First-principles data

Sc3TiO6 (space group R-3), (0001) surface / r2SCAN meta-GGA / ionisation energy 2.9 eV
LiMgVO4 (space group Cmcm), (010) face / r²SCAN+rVV10 / ionisation energy 8.0 eV
Mg2CdZnS4 (space group Pmn21), (010) face / r²SCAN+rVV10 / ionisation energy 6.7 eV
calcite-type InBO3 (space group R-3c), (10-14) surface / r2SCAN meta-GGA / ionisation energy 7.1 eV
Cu2MgSiSeS3 (space group Pmn21), (010) face / r2SCAN meta-GGA / ionisation energy 5.1 eV
ZnTiF6 (space group R-3), (01-12) surface / r²SCAN+U+rVV10 / ionisation energy 9.9 eV
Ag2MnSiSe4 (space group Pmn21), (010) face / r2SCAN meta-GGA / ionisation energy 5.5 eV
In2Ga3As3S3 (space group Pmm2), (010) face / r2SCAN meta-GGA / ionisation energy 6.0 eV